Simulation summary

When copper (Cu) (Fm-3m, cubic) (in biaxial tension in (111), equal strains in the plane, free along its normal) is calculated with DFT-PBEsol, the mean in-plane true stress (at 0.8% biaxial strain) is 2.42 GPa, the mean in-plane true stress (at 2% biaxial strain) is 5.54 GPa, the mean in-plane true stress (at 4% biaxial strain) is 9.64 GPa, the mean in-plane true stress (at 6% biaxial strain) is 12.4 GPa, the mean in-plane true stress (at 8% biaxial strain) is 14.4 GPa and the mean in-plane true stress (at 10% biaxial strain) is 15.7 GPa.

We ran DFT-PBEsol on ruthenium aluminide (RuAl) (Pm-3m, cubic) (in biaxial tension in (110), equal strains in the plane, free along its normal) and found that its mean in-plane true stress (at 0.8% biaxial strain) is 3.24 GPa, its mean in-plane true stress (at 2% biaxial strain) is 7.62 GPa, its mean in-plane true stress (at 4% biaxial strain) is 13.8 GPa and its mean in-plane true stress (at 6% biaxial strain) is 18.5 GPa.

We ran DFT-r2SCAN on rhodium (Rh) (Fm-3m, cubic) (in biaxial tension in (111), equal strains in the plane, free along its normal) (remark: run without spin, though a magnetic state lies lower at the highest stress) and found that its mean in-plane true stress (at 0.8% biaxial strain) is 4.64 GPa, its mean in-plane true stress (at 2% biaxial strain) is 10.7 GPa, its mean in-plane true stress (at 4% biaxial strain) is 19.0 GPa, its mean in-plane true stress (at 6% biaxial strain) is 25.0 GPa and its mean in-plane true stress (at 8% biaxial strain) is 29.2 GPa.

When NiSi (Pnma) (MnP-type structure, axes b < a < c, in biaxial tension in (010), equal strains in the plane, free along its normal) is calculated with RPBE (remark: not well converged with the k-mesh, so an early peak may not be real), the mean in-plane true stress (at 0.8% biaxial strain) is 0.90 GPa, the mean in-plane true stress (at 1.4% biaxial strain) is 1.59 GPa, the mean in-plane true stress (at 1.7% biaxial strain) is 1.86 GPa, the mean in-plane true stress (at 2% biaxial strain) is 1.85 GPa, the mean in-plane true stress (at 2.5% biaxial strain) is 1.65 GPa and the mean in-plane true stress (at 3% biaxial strain) is 1.75 GPa.

When AlN (P63mc) (wurtzite structure, in biaxial tension in (10-10), equal strains in the plane, free along its normal) is calculated with DFT-PBEsol, the mean in-plane true stress (at 12% biaxial strain) is 34.1 GPa, the mean in-plane true stress (at 14% biaxial strain) is 36.7 GPa, the mean in-plane true stress (at 16% biaxial strain) is 38.0 GPa and the mean in-plane true stress (at 18% biaxial strain) is 37.9 GPa.

When hafnium oxide (HfO2) (P2_1/c, monoclinic) (baddeleyite structure, axes a < b < c, β = 100°, in biaxial tension in (010), equal strains in the plane, free along its normal) is calculated with DFT-PBEsol, the mean in-plane true stress (at 0.8% biaxial strain) is 2.17 GPa, the mean in-plane true stress (at 2% biaxial strain) is 5.78 GPa, the mean in-plane true stress (at 3% biaxial strain) is 8.96 GPa and the mean in-plane true stress (at 4% biaxial strain) is 12.0 GPa.

We ran RPBE on silica (SiO2) (P3_121, trigonal) (α-quartz structure, in biaxial tension in (10-10), equal strains in the plane, free along its normal) (remark: past the peak, where the crystal may have given way) and found that its mean in-plane true stress (at 19% biaxial strain) is 13.4 GPa.

When gallium arsenide (GaAs) (F-43m, cubic) (in biaxial tension in (110), equal strains in the plane, free along its normal) is calculated with DFT-r2SCAN, the mean in-plane true stress (at 12% biaxial strain) is 11.8 GPa, the mean in-plane true stress (at 14% biaxial strain) is 12.4 GPa, the mean in-plane true stress (at 16% biaxial strain) is 12.6 GPa, the mean in-plane true stress (at 18% biaxial strain) is 12.6 GPa and the mean in-plane true stress (at 20% biaxial strain) is 12.3 GPa.

We ran DFT-PBEsol on germanium (Ge) (Fd-3m, cubic) (in biaxial tension in (111), equal strains in the plane, free along its normal) and found that its mean in-plane true stress (at 0.8% biaxial strain) is 1.24 GPa, its mean in-plane true stress (at 2% biaxial strain) is 2.96 GPa, its mean in-plane true stress (at 4% biaxial strain) is 5.30 GPa, its mean in-plane true stress (at 6% biaxial strain) is 7.22 GPa, its mean in-plane true stress (at 8% biaxial strain) is 8.78 GPa and its mean in-plane true stress (at 10% biaxial strain) is 9.94 GPa.

We ran DFT-r2SCAN on titanium nitride (TiN) (Fm-3m, cubic) (in biaxial tension in (111), equal strains in the plane, free along its normal) (remark: past the first instability in r2SCAN) and found that its mean in-plane true stress (at 20% biaxial strain) is 53.0 GPa.

We ran DFT-r2SCAN on silicon (Si) (Fd-3m, cubic) (in biaxial tension in (100), equal strains in the plane, free along its normal) and found that its mean in-plane true stress (at 19.5% biaxial strain) is 16.7 GPa and its mean in-plane true stress (at 20% biaxial strain) is 15.1 GPa.

When InP (F-43m) (in biaxial tension in (100), equal strains in the plane, free along its normal) is calculated with DFT-r2SCAN, the mean in-plane true stress (at 0.8% biaxial strain) is 0.73 GPa, the mean in-plane true stress (at 2% biaxial strain) is 1.75 GPa, the mean in-plane true stress (at 4% biaxial strain) is 3.28 GPa, the mean in-plane true stress (at 6% biaxial strain) is 4.64 GPa, the mean in-plane true stress (at 8% biaxial strain) is 5.83 GPa and the mean in-plane true stress (at 10% biaxial strain) is 6.88 GPa.